Relaxed structures from a DFT study of these cases:
- an O vacancy with added NH near the interface of amorphous SiO2 on β-Ga2O3(-201)
- an O vacancy near the interface of amorphous SiO2 on β-Ga2O3(-201)

They can include metastable forms and reference structures, such as a clean host or a free molecule. Learned potentials proposed many of the starting structures, and made any amorphous part.

A periodic cell (Ga60HNO155Si33, charge +1, net moment 1 μB), relaxed in r2SCAN:
250
Lattice="10.5862 0 0 0.3246 10.5813 0 0 0 27.0751" pbc="T T T"
Ga 4.1 6.843 0.302
Ga 7.997 0.604 0.374
Ga 10.267 2.898 0.642
Ga 1.761 4.772 0.692
O 9.786 1.115 0.848
O 3.513 5.176 0.858
O 5.824 7.183 0.907
O 8.053 9.406 0.906
O 1.426 3.04 1.135
O 8.969 6.542 1.057
O 2.074 0.339 1.229
Ga 6.379 8.848 1.318
O 10.765 8.893 1.274
O 6.95 1.645 1.426
O 3.04 8.009 1.39
O 4.12 2.39 1.487
O 6.298 4.484 1.469
O 5.142 10.122 1.532
O 9.078 3.861 1.592
O 0.84 5.979 1.708
Ga 4.559 4.1 2.22
Ga 0.154 0.089 2.283
Ga 5.322 1.222 2.345
Ga 7.446 3.245 2.312
Ga 6.587 6.115 2.332
Ga 9.037 8.468 2.277
Ga 2.478 2.103 2.412
Ga 1.482 7.557 2.428
Ga 3.527 9.618 2.415
Ga 9.695 5.467 2.539
O 7.201 8.007 2.985
O 0.793 1.528 3.331
O 1.711 9.324 3.337
O 9.53 10.06 3.28
O 2.985 3.684 3.417
O 5.085 5.687 3.4
O 10.038 7.293 3.425
O 3.492 0.753 3.468
O 5.787 2.881 3.467
O 7.956 5.32 3.458
O 6.361 0.114 3.663
O 8.526 2.29 3.681
O 4.532 8.556 3.693
O 10.709 4.395 3.759
O 2.314 6.555 3.807
Ga 8.035 0.611 4.178
Ga 10.229 2.69 4.202
Ga 1.843 4.831 4.227
Ga 4.046 6.883 4.262
Ga 6.196 9.051 4.262
Ga 1.547 9.429 5.223
Ga 3.418 0.943 5.304
Ga 5.598 3.083 5.269
Ga 7.775 5.223 5.294
Ga 9.935 7.327 5.284
O 5.092 1.419 5.906
O 7.277 3.561 5.899
O 9.452 5.666 5.919
O 1.021 7.787 5.873
O 3.212 9.855 5.873
O 0.061 0.04 6.032
O 6.59 6.413 6.042
O 8.73 8.514 6.018
O 7.89 0.719 6.071
O 2.264 2.144 6.094
O 10.089 2.815 6.083
O 4.444 4.259 6.089
O 1.679 4.925 6.1
O 3.857 7.04 6.111
O 6.02 9.169 6.095
Ga 9.399 10.042 7.042
Ga 6.105 0.362 7.124
Ga 0.703 1.565 7.081
Ga 8.306 2.463 7.084
Ga 2.895 3.681 7.103
Ga 10.508 4.552 7.096
Ga 5.057 5.791 7.096
Ga 2.082 6.677 7.07
Ga 7.205 7.924 7.106
Ga 4.238 8.804 7.114
O 9.507 1.223 8.1
O 1.096 3.32 8.147
O 3.278 5.428 8.108
O 0.541 6.082 8.141
O 5.455 7.549 8.1
O 2.689 8.201 8.119
O 7.612 9.683 8.103
O 4.869 10.354 8.145
O 6.784 1.874 8.212
O 8.959 3.949 8.194
O 8.227 6.837 8.347
O 10.403 8.969 8.284
O 1.7 0.508 8.361
O 3.909 2.638 8.395
O 6.085 4.727 8.36
Ga 9.94 7.281 8.831
Ga 7.777 5.147 8.915
Ga 1.521 9.394 8.859
Ga 3.386 0.963 8.954
Ga 5.593 3.063 8.977
Ga 9.363 1.349 9.933
Ga 3.1 5.577 9.941
Ga 5.264 7.664 9.941
Ga 0.907 3.458 9.998
Ga 7.409 9.857 9.951
O 4.795 5.979 10.489
O 6.941 8.156 10.494
O 9.12 10.284 10.453
O 0.426 1.797 10.603
O 2.586 3.929 10.572
O 4.134 8.903 10.636
O 1.992 6.799 10.739
O 9.799 7.327 10.696
O 1.309 9.458 10.702
O 5.956 0.425 10.844
O 3.24 1.19 10.812
O 7.62 5.196 10.803
O 5.526 3.203 10.879
O 10.328 4.6 10.911
O 8.326 2.316 11.263
Ga 7.974 7.056 11.625
Ga 10.216 9.188 11.606
Ga 0.479 6.19 11.686
Ga 5.726 4.944 11.809
Ga 2.65 8.362 11.754
Ga 4.643 10.376 11.819
Ga 1.484 0.72 11.913
Ga 3.507 2.892 11.892
Ga 6.509 1.873 11.968
Ga 8.776 4.157 11.99
O 8.674 8.654 12.505
O 10.394 0.177 12.666
O 6.37 6.474 12.66
O 2.948 10.025 12.669
O 4.184 4.417 12.844
O 0.72 7.865 12.825
O 4.765 1.639 12.872
O 1.977 2.322 12.921
O 8.972 5.95 12.949
Ga 9.151 1.422 12.967
O 1.417 5.153 12.987
O 3.633 7.274 12.983
N 5.696 9.396 13.136
O 6.971 3.66 13.176
O 7.492 0.775 13.348
O 9.704 3.12 13.349
Ga 3.075 5.692 13.613
Ga 7.522 9.514 13.596
Ga 0.864 3.544 13.735
Ga 5.358 7.628 13.726
H 4.689 1.646 13.834
Si 8.432 6.565 14.442
Si 0.582 7.872 14.463
O 7.417 7.84 14.567
Si 6.999 3.854 14.839
O 0.889 9.369 14.943
O 1.697 6.839 15.039
O 9.815 7.192 15.048
O 7.806 5.236 15.166
O 0.757 4.184 15.446
O 4.819 7.215 15.402
O 7.662 2.53 15.516
O 5.492 3.925 15.482
O 9.256 0.374 15.596
O 3.153 5.137 15.658
Si 1.516 5.489 15.962
Si 0.49 10.43 16.091
O 1.142 1.143 16.27
Si 8.107 1.244 16.391
O 3.244 2.756 16.395
Si 4.182 4.071 16.412
Si 4.847 8.012 16.768
O 3.906 9.362 16.829
O 6.847 0.328 16.857
O 6.373 8.463 17.145
Si 2.109 1.998 17.285
O 0.951 5.953 17.37
O 0.514 9.551 17.432
O 8.902 1.694 17.707
O 4.484 4.545 17.93
O 4.23 7.115 17.983
Si 6.749 9.78 17.996
O 3.006 1.044 18.202
O 8.091 4.125 18.161
O 1.293 2.96 18.305
Si 3.805 10.102 18.288
O 9.13 6.416 18.679
Si 4.862 5.887 18.811
O 6.463 6.108 18.785
Si 10.75 6.272 18.757
O 5.362 10.131 18.814
Si 8.439 2.712 18.86
Si 0.994 9.205 18.943
O 8.002 9.532 18.998
Si 7.891 5.448 19.083
O 2.587 9.425 19.138
O 0.735 7.66 19.3
O 7.063 2.185 19.544
Si 0.616 3.441 19.718
O 0.529 5.053 19.732
O 9.712 2.819 19.843
O 10.555 10.106 19.83
O 4.293 5.883 20.321
Si 9.006 9.798 20.261
O 7.89 4.96 20.623
Si 6.934 1.55 21.046
O 1.411 3.046 21.041
O 8.103 0.454 21.099
O 5.484 0.875 21.271
O 9.099 8.556 21.297
O 3.307 10.285 21.722
Si 4.383 5.587 21.935
Si 7.294 4.35 22.011
O 7.322 2.732 22.071
Si 4.134 0.814 22.165
O 3.545 2.299 22.18
O 5.73 4.722 22.153
Si 2.333 3.334 22.336
O 3.019 4.796 22.334
O 0.878 8.794 22.532
Si 9.816 8.662 22.759
Si 2.158 9.78 22.82
O 4.506 6.876 22.913
O 8.265 4.926 23.155
O 1.185 0.587 23.303
O 9.272 10.015 23.49
O 9.307 7.354 23.569
O 4.556 0.504 23.693
O 1.458 3.099 23.707
O 3.058 9.188 24.022
Si 8.26 6.223 24.122
O 6.72 6.631 24.248
Si 0.918 1.726 24.392
Si 5.21 7.175 24.379
Si 4.399 9.889 24.648
O 9.926 1.605 24.748
O 5.52 8.754 24.663
Si 8.992 0.248 24.886
O 8.713 5.801 25.599
O 4.269 6.664 25.577
O 7.673 0.73 25.658
O 1.67 1.436 25.817
O 9.915 9.697 25.908
O 4.078 10.47 26.128
O 0.233 7.229 26.314
O 1.796 9.382 26.335
Si 2.256 0.175 26.668
O 10.707 4.636 26.716
Si 0.365 8.783 26.693
Si 9.78 6.042 26.761

A periodic cell (Ga60HNO155Si33, charge +3, net moment 1 μB), relaxed in r2SCAN:
250
Lattice="10.5862 0 0 0.3246 10.5813 0 0 0 27.0751" pbc="T T T"
Ga 4.104 6.821 0.281
Ga 7.998 0.592 0.353
Ga 10.282 2.894 0.596
Ga 1.761 4.779 0.692
O 9.774 1.122 0.859
O 3.519 5.163 0.904
O 5.82 7.167 0.909
O 8.053 9.404 0.914
O 1.442 3.039 1.142
O 8.968 6.54 1.06
O 2.087 0.375 1.221
Ga 6.378 8.835 1.277
O 10.767 8.896 1.269
O 6.929 1.631 1.415
O 3.044 7.998 1.373
O 6.284 4.485 1.5
O 5.149 10.125 1.517
O 4.154 2.404 1.554
O 9.091 3.85 1.568
O 0.842 5.98 1.707
Ga 0.126 0.073 2.272
Ga 7.46 3.234 2.259
Ga 4.558 4.225 2.303
Ga 6.624 6.133 2.334
Ga 9.04 8.449 2.265
Ga 5.395 1.131 2.422
Ga 1.479 7.561 2.418
Ga 3.52 9.608 2.372
Ga 2.374 2.082 2.464
Ga 9.701 5.461 2.53
O 7.203 7.992 2.979
O 1.723 9.331 3.324
O 9.531 10.04 3.289
O 3.508 0.795 3.438
O 0.752 1.509 3.354
O 5.689 2.845 3.441
O 2.989 3.67 3.393
O 5.114 5.719 3.44
O 10.045 7.288 3.421
O 7.966 5.305 3.453
O 6.385 0.081 3.695
O 8.484 2.282 3.665
O 10.718 4.376 3.736
O 4.531 8.577 3.681
O 2.328 6.542 3.785
Ga 8.063 0.589 4.205
Ga 10.183 2.698 4.202
Ga 1.838 4.832 4.224
Ga 4.036 6.916 4.273
Ga 6.208 9.008 4.272
Ga 1.534 9.432 5.216
Ga 3.406 0.939 5.301
Ga 5.575 3.066 5.278
Ga 7.764 5.219 5.29
Ga 9.931 7.331 5.281
O 5.082 1.398 5.895
O 7.259 3.546 5.865
O 9.445 5.665 5.901
O 1.023 7.785 5.863
O 3.208 9.851 5.857
O 0.049 0.036 6.035
O 6.583 6.407 6.049
O 8.73 8.514 6.026
O 7.885 0.714 6.078
O 2.248 2.14 6.082
O 10.066 2.814 6.074
O 4.426 4.252 6.082
O 1.672 4.923 6.087
O 3.849 7.044 6.118
O 6.015 9.155 6.1
Ga 6.099 0.353 7.125
Ga 0.676 1.567 7.082
Ga 8.287 2.46 7.09
Ga 2.876 3.675 7.1
Ga 10.489 4.555 7.08
Ga 5.049 5.782 7.1
Ga 2.072 6.677 7.072
Ga 7.206 7.915 7.112
Ga 4.233 8.797 7.112
Ga 9.395 10.046 7.065
O 9.488 1.228 8.114
O 1.085 3.326 8.129
O 3.267 5.419 8.101
O 0.532 6.076 8.131
O 5.446 7.547 8.109
O 2.686 8.203 8.133
O 7.613 9.677 8.103
O 6.754 1.874 8.192
O 8.94 3.962 8.168
O 4.862 10.34 8.153
O 10.406 8.965 8.305
O 1.686 0.51 8.356
O 3.892 2.626 8.402
O 6.067 4.719 8.368
O 8.219 6.839 8.361
Ga 9.938 7.272 8.834
Ga 3.369 0.951 8.936
Ga 7.762 5.143 8.922
Ga 1.517 9.401 8.863
Ga 5.579 3.055 8.99
Ga 3.09 5.546 9.932
Ga 5.256 7.67 9.943
Ga 7.446 9.844 9.947
Ga 9.292 1.399 9.962
Ga 0.89 3.482 9.974
O 4.761 6 10.504
O 6.92 8.174 10.523
O 9.143 10.29 10.453
O 0.398 1.818 10.555
O 2.581 3.899 10.568
O 1.948 6.761 10.711
O 9.802 7.342 10.697
O 4.112 8.912 10.675
O 1.355 9.489 10.74
O 5.998 0.441 10.823
O 3.208 1.115 10.829
O 7.6 5.221 10.804
O 5.453 3.203 10.892
O 10.308 4.587 10.916
O 8.198 2.45 11.062
Ga 7.975 7.037 11.614
Ga 10.211 9.214 11.622
Ga 0.426 6.176 11.707
Ga 2.623 8.253 11.707
Ga 1.395 0.831 11.844
Ga 5.717 4.954 11.801
Ga 4.748 10.401 11.756
Ga 3.546 2.909 11.901
Ga 6.591 1.896 11.955
Ga 8.755 4.074 11.959
O 8.679 8.644 12.507
O 2.918 10.047 12.617
O 10.41 0.188 12.689
O 6.361 6.474 12.662
O 4.801 1.62 12.85
O 0.744 7.885 12.82
O 1.991 2.323 12.909
O 4.184 4.437 12.861
O 8.995 5.941 12.936
O 1.419 5.158 12.974
O 3.606 7.295 13.002
N 5.662 9.392 13.128
O 6.988 3.656 13.163
O 7.521 0.75 13.342
O 9.716 3.027 13.33
Ga 9.253 1.269 13.55
Ga 3.068 5.698 13.648
Ga 7.493 9.495 13.563
Ga 0.86 3.556 13.712
Ga 5.362 7.615 13.743
H 4.728 1.613 13.813
Si 8.441 6.578 14.42
O 7.395 7.836 14.544
Si 0.593 7.884 14.462
Si 7.008 3.88 14.826
O 0.926 9.389 14.941
O 1.682 6.832 15.038
O 9.802 7.251 15.028
O 7.833 5.245 15.15
O 0.753 4.178 15.426
O 4.795 7.209 15.404
O 9.355 0.54 15.481
O 7.676 2.538 15.488
O 5.514 3.963 15.474
O 3.147 5.144 15.654
Si 1.505 5.479 15.969
Si 0.572 10.465 16.092
O 1.231 1.153 16.258
Si 8.128 1.288 16.404
O 3.294 2.77 16.374
Si 4.205 4.101 16.413
O 6.936 0.287 16.824
Si 4.85 8.015 16.77
O 3.915 9.373 16.815
O 6.388 8.459 17.103
Si 2.18 2.025 17.294
O 0.93 5.942 17.364
O 0.454 9.617 17.431
O 8.967 1.711 17.686
O 4.491 4.572 17.929
O 4.248 7.138 18.002
Si 6.784 9.752 17.98
O 3.085 1.075 18.201
O 8.133 4.123 18.166
O 1.342 2.982 18.29
Si 3.832 10.117 18.278
O 9.144 6.416 18.711
Si 4.876 5.904 18.831
O 6.479 6.104 18.787
Si 10.762 6.277 18.771
O 5.397 10.119 18.786
Si 8.498 2.717 18.869
Si 0.979 9.239 18.941
O 8.027 9.497 18.982
Si 7.906 5.442 19.097
O 2.572 9.478 19.098
O 0.75 7.684 19.259
O 7.123 2.156 19.516
Si 0.679 3.452 19.721
O 0.578 5.065 19.743
O 9.777 2.816 19.841
O 10.539 10.116 19.845
O 4.305 5.897 20.338
Si 8.993 9.773 20.274
O 7.895 4.937 20.628
Si 6.915 1.544 21.021
O 1.505 3.03 21.017
O 8.034 0.397 21.115
O 5.422 0.952 21.194
O 9.112 8.523 21.295
O 3.278 10.317 21.726
Si 7.289 4.334 22.016
Si 4.387 5.593 21.954
O 7.316 2.716 22.053
Si 4.139 0.809 22.174
O 5.73 4.721 22.165
O 3.536 2.277 22.368
Si 2.339 3.337 22.37
O 3.028 4.798 22.354
O 0.878 8.796 22.541
Si 9.82 8.638 22.76
Si 2.149 9.79 22.83
O 4.513 6.881 22.94
O 8.253 4.907 23.168
O 1.167 0.581 23.352
O 9.253 9.984 23.49
O 4.689 0.366 23.628
O 9.322 7.33 23.577
O 1.38 3.126 23.694
O 3.064 9.195 24.022
Si 8.26 6.212 24.121
O 6.731 6.655 24.26
Si 0.851 1.755 24.383
Si 5.202 7.135 24.419
O 9.855 1.621 24.72
Si 4.405 9.88 24.657
Si 8.957 0.242 24.865
O 5.45 8.693 24.862
O 8.71 5.784 25.605
O 4.264 6.524 25.583
O 7.636 0.702 25.653
O 1.56 1.491 25.849
O 9.915 9.727 25.917
O 3.713 0.02 26.075
O 0.229 7.238 26.316
O 1.801 9.4 26.343
Si 2.215 0.224 26.64
O 10.724 4.637 26.714
Si 0.364 8.796 26.679
Si 9.78 6.045 26.751

A periodic cell (Ga60HNO155Si33, charge +3, net moment 1 μB), relaxed in r2SCAN:
250
Lattice="10.5862 0 0 0.3246 10.5813 0 0 0 27.0751" pbc="T T T"
Ga 4.106 6.824 0.295
Ga 8.001 0.595 0.359
Ga 10.29 2.895 0.604
Ga 1.767 4.781 0.699
O 9.778 1.124 0.86
O 3.525 5.165 0.916
O 5.824 7.17 0.916
O 8.057 9.406 0.917
O 1.45 3.04 1.146
O 8.971 6.538 1.066
O 2.087 0.374 1.224
Ga 6.381 8.839 1.28
O 10.768 8.896 1.272
O 6.935 1.638 1.42
O 3.046 8 1.382
O 6.292 4.492 1.508
O 5.151 10.129 1.518
O 4.159 2.409 1.561
O 9.101 3.853 1.578
O 0.848 5.983 1.712
Ga 0.134 0.076 2.274
Ga 7.468 3.24 2.266
Ga 4.565 4.229 2.313
Ga 6.632 6.139 2.342
Ga 9.046 8.453 2.269
Ga 5.399 1.135 2.424
Ga 1.482 7.561 2.429
Ga 3.524 9.611 2.378
Ga 2.38 2.088 2.472
Ga 9.712 5.464 2.538
O 7.211 7.996 2.982
O 1.727 9.334 3.328
O 9.536 10.046 3.286
O 3.511 0.798 3.44
O 0.755 1.515 3.356
O 5.695 2.852 3.445
O 2.996 3.674 3.405
O 10.059 7.293 3.425
O 7.977 5.313 3.462
O 5.121 5.724 3.45
O 6.39 0.085 3.693
O 8.493 2.292 3.671
O 4.536 8.579 3.685
O 0.144 4.383 3.75
O 2.335 6.544 3.796
Ga 8.068 0.596 4.199
Ga 10.191 2.705 4.211
Ga 1.85 4.835 4.247
Ga 4.043 6.92 4.284
Ga 6.214 9.013 4.271
Ga 1.541 9.436 5.221
Ga 3.406 0.949 5.304
Ga 5.58 3.079 5.282
Ga 7.777 5.229 5.298
Ga 9.948 7.333 5.286
O 5.084 1.409 5.888
O 7.265 3.557 5.869
O 9.458 5.671 5.914
O 1.036 7.79 5.878
O 3.215 9.858 5.857
O 0.051 0.048 6.024
O 6.59 6.419 6.049
O 8.737 8.518 6.012
O 7.891 0.726 6.07
O 2.249 2.155 6.08
O 10.075 2.828 6.087
O 4.432 4.261 6.095
O 1.69 4.937 6.112
O 3.858 7.05 6.133
O 6.021 9.162 6.097
Ga 9.399 10.057 7.045
Ga 6.101 0.364 7.115
Ga 0.679 1.577 7.081
Ga 8.293 2.471 7.094
Ga 2.885 3.679 7.118
Ga 10.499 4.566 7.105
Ga 5.057 5.797 7.107
Ga 2.088 6.685 7.105
Ga 7.215 7.925 7.103
Ga 4.24 8.808 7.118
O 9.489 1.238 8.115
O 1.108 3.339 8.148
O 3.297 5.427 8.146
O 0.543 6.09 8.147
O 5.462 7.566 8.124
O 2.697 8.22 8.145
O 7.629 9.686 8.079
O 4.869 10.348 8.144
O 6.756 1.883 8.176
O 8.94 3.977 8.179
O 1.682 0.514 8.334
O 10.4 8.975 8.29
O 3.897 2.619 8.404
O 6.077 4.744 8.361
O 8.227 6.851 8.364
Ga 9.944 7.287 8.828
Ga 1.506 9.414 8.85
Ga 3.366 0.94 8.938
Ga 7.762 5.16 8.929
Ga 5.586 3.073 8.969
Ga 7.485 9.858 9.91
Ga 9.296 1.421 9.966
Ga 0.968 3.479 10.002
Ga 3.184 5.521 9.992
Ga 5.307 7.72 9.959
O 6.992 8.187 10.52
O 9.175 10.295 10.461
O 0.398 1.837 10.566
O 2.653 3.881 10.635
O 4.843 6.051 10.576
O 2.023 6.761 10.724
O 9.833 7.352 10.704
O 1.356 9.457 10.719
O 6.045 0.398 10.82
O 3.132 1.059 10.8
O 5.523 3.291 10.832
O 7.619 5.272 10.828
O 4.21 8.949 10.754
O 10.36 4.603 10.906
O 8.19 2.482 11.037
Ga 8.063 7.065 11.588
Ga 10.245 9.228 11.634
Ga 0.501 6.183 11.688
Ga 2.667 8.312 11.663
Ga 1.417 0.856 11.841
Ga 5.784 4.942 11.839
Ga 4.776 10.528 11.842
Ga 6.517 1.942 11.921
Ga 8.799 4.065 11.92
Ga 3.609 2.894 12.051
O 8.698 8.655 12.564
O 2.922 10.081 12.625
O 10.439 0.193 12.691
O 4.821 1.642 12.744
O 6.357 6.641 12.675
O 0.706 7.874 12.829
O 1.979 2.34 12.933
O 4.228 4.513 12.889
O 9.007 5.89 12.92
O 1.439 5.172 12.995
O 3.557 7.35 13.028
O 7.555 0.823 13.25
O 6.957 3.735 13.152
O 9.716 3.043 13.323
Ga 7.427 9.633 13.319
N 5.589 9.552 13.404
Ga 9.279 1.282 13.534
Ga 0.86 3.57 13.722
Ga 3.077 5.727 13.679
Ga 5.24 7.735 13.768
H 5.279 10.149 14.173
Si 8.488 6.413 14.416
O 7.308 7.564 14.416
Si 0.547 7.881 14.464
Si 6.973 3.833 14.825
O 0.892 9.38 14.946
O 9.733 7.261 15.035
O 1.625 6.832 15.062
O 7.93 5.105 15.188
O 7.603 2.464 15.448
O 0.711 4.185 15.434
O 4.747 7.187 15.412
O 9.344 0.538 15.47
O 5.509 4.01 15.507
O 3.117 5.147 15.662
Si 1.476 5.472 15.984
Si 0.549 10.457 16.098
O 1.22 1.13 16.288
Si 8.101 1.257 16.39
O 3.263 2.785 16.39
Si 4.183 4.104 16.422
O 6.931 0.242 16.829
Si 4.826 7.996 16.777
O 3.905 9.361 16.804
O 6.383 8.428 17.058
Si 2.176 2.011 17.31
O 0.911 5.924 17.386
O 0.41 9.596 17.43
O 8.937 1.716 17.663
O 4.459 4.578 17.941
O 4.236 7.143 18.026
Si 6.777 9.707 17.972
O 3.112 1.069 18.198
O 8.107 4.119 18.173
O 1.331 2.953 18.316
Si 3.822 10.101 18.271
O 9.126 6.407 18.729
Si 4.858 5.899 18.848
O 6.461 6.1 18.801
Si 10.743 6.262 18.791
O 5.387 10.058 18.78
Si 8.473 2.705 18.86
Si 0.952 9.226 18.937
O 8.011 9.445 18.982
Si 7.886 5.432 19.111
O 2.545 9.48 19.076
O 0.737 7.671 19.269
O 7.101 2.138 19.507
Si 0.653 3.432 19.735
O 9.749 2.795 19.835
O 0.553 5.046 19.758
O 10.513 10.1 19.846
Si 8.969 9.745 20.275
O 4.289 5.891 20.354
O 7.874 4.924 20.641
Si 6.889 1.527 21.012
O 1.466 3.014 21.039
O 7.997 0.37 21.105
O 5.392 0.942 21.178
O 9.097 8.502 21.302
O 3.255 10.303 21.723
O 7.294 2.695 22.047
Si 7.269 4.314 22.026
Si 4.371 5.578 21.969
Si 4.117 0.796 22.167
O 5.711 4.702 22.178
O 3.514 2.264 22.368
Si 2.318 3.325 22.381
O 3.008 4.785 22.361
O 0.861 8.784 22.551
Si 9.803 8.623 22.768
Si 2.132 9.779 22.835
O 4.5 6.865 22.954
O 8.233 4.884 23.18
O 1.155 0.572 23.357
O 9.232 9.97 23.493
O 4.677 0.353 23.617
O 9.307 7.312 23.582
O 1.368 3.117 23.709
O 3.053 9.185 24.023
Si 8.248 6.192 24.131
O 6.719 6.639 24.274
Si 0.837 1.744 24.391
Si 5.192 7.125 24.43
O 9.84 1.61 24.718
Si 4.395 9.872 24.654
Si 8.945 0.23 24.868
O 5.442 8.686 24.86
O 8.707 5.769 25.614
O 4.254 6.523 25.597
O 7.626 0.69 25.661
O 1.544 1.481 25.857
O 9.915 9.72 25.916
O 3.707 0.018 26.07
O 0.224 7.234 26.317
O 1.8 9.393 26.348
Si 2.211 0.218 26.644
O 0.142 4.636 26.721
Si 0.362 8.79 26.683
Si 9.779 6.04 26.757
